DFT results

r2SCAN meta-GGA run on rhombohedral NiMgAs (R-3m, No. 166) finished: color coordinate L* = 64, CIE 1976 a* coordinate = 6, CIE b* = -1, C* value in CIELAB color space = 6
r2SCAN meta-GGA run on tetragonal Ga4Pd3La (P4/mmm, No. 123) finished: color coordinate L* = 84, CIE 1976 a* coordinate = -1, CIE b* = 12, C* value in CIELAB color space = 12